Computed values

Crystal	Space group	lab value	Theory	Remark	Enthalpy of formation [eV per atom]
ordered ZrS$_{1.25}$Se$_{0.25}$Te$_{0.5}$	Pm, No. 6	-	DFT-LDA	doubtful: it includes the strain energy of another functional's geometry	-1.42
CaGeO$_3$ (calcium metagermanate)	C2/c, No. 15	CaGeO3 (triclinic, P-1): formation enthalpy = -1285.3 kJ/mol (298 K)	GGA-PBEsol	-	-2.38